Computed values

Task: estimate the r²SCAN result for an O atom (neighbours Zn at 1.98 Å (which has 4 O), Zn at 2.00 Å (4 O), In at 2.17 Å (6 O), In at 2.22 Å (6 O); 4.87 Å from the defect) at interstitial H (charge 0; as H on metal; nearest metals Zn at 1.7 Å, Zn at 2.0 Å, Ga at 2.6 Å, Ga at 3.3 Å and In at 3.3 Å) in amorphous In-Ga-Zn oxide (In:Ga:Zn = 1:1:2) (remark: a learned potential made the glass; the structure isn't a minimum in HSE06; this form is never the stable one in HSE06).
Answer: isotropic ¹⁷O hyperfine coupling -10.8 MHz, principal ¹⁷O hyperfine value (smallest in size) -0.2 MHz, principal ¹⁷O hyperfine value (middle in size) -0.4 MHz and principal ¹⁷O hyperfine value (largest in size) -31.9 MHz

Task: estimate the LAK on r²SCAN geometries result for an O atom (neighbours Ga at 1.85 Å (which has 4 O), In at 2.09 Å (4 O), In at 2.39 Å (6 O); 3.19 Å from the defect) at an O vacancy (charge +1; the missing O was bonded to 3 In; nearest metals In at 2.0 Å, In at 2.3 Å, In at 2.4 Å, Ga at 3.3 Å and Ga at 3.7 Å) in low-density non-crystalline InGaZnO4 (mass density 4.75 g/cm³) (remark: not checked against measurements; a learned potential made the glass; this form is never the stable one in HSE06).
Answer: isotropic ¹⁷O hyperfine coupling -51.3 MHz, principal ¹⁷O hyperfine value (smallest in size) -34.9 MHz, principal ¹⁷O hyperfine value (middle in size) -35.8 MHz and principal ¹⁷O hyperfine value (largest in size) -83.4 MHz